crystal & symmetry & system & method & remark & net magnetic moment μ [μB/atom] \\
\hline
cubic TiVCrMn(110) slab & F-43m & 6.2 Å film & r2SCAN meta-GGA & doubtful & 0.63 \\
monoclinic MoTlOCl4 & C2 & ultrathin sheet, 1 layer & rVV10 & - & 0.14 \\